Simulation summary

Compound	Case	Method	Remark	Energy of the crystal that it was cut from relative to the bulk monoclinic (P21/c) phase [meV per cation]
free-standing (010) slab of nonpolar orthorhombic (Pbcn) ZrO2 with 4 cation layers	indices defined for lattice constants 5.0, 5.6, 5.2 Å, nothing adsorbed	PBEsol on r²SCAN+rVV10 geometries	not checked against measurements	159.5
unsupported (001) nanosheet comprising 4 cationic layers of orthorhombic Pca21-Hf0.5Zr0.5O2	[001] polar axis, Hf and Zr on alternating atomic planes, pristine surfaces identified by the unrelaxed slab's polarization	one-shot HSE06 on r²SCAN+rVV10 orbitals and geometries	not checked against measurements	66.7
unsupported (011) nanosheet comprising 8 cationic layers of orthorhombic Pca21-HfO2	1 by 2 cell, polar axis c, positive face takes up 3 OH⁻ and negative face an equal number of H⁺ per 74 Å² cell	r²SCAN+rVV10	not checked against measurements	44.8